Calculated properties

[LDA] anatase TiO2 with 2 Ga for Ti and 1 W for Ti in 16 formula units, lowest arrangement found, stress-free, space group P-4m2, the ideal anatase cell's axes a ≤ b, single domain at 0 K and fixed strain (remark: the same calculation in r2SCAN+rVV10 missed its lab check): relative permittivity ε_r in the b direction from the D–E chord between ±1 MV/cm = 42.9, b-axis polarization induced by an electric field of 1 MV/cm = 3.71 μC cm⁻², dielectric energy density at an applied field of 1 MV/cm in the b direction = 1.85 J/cm³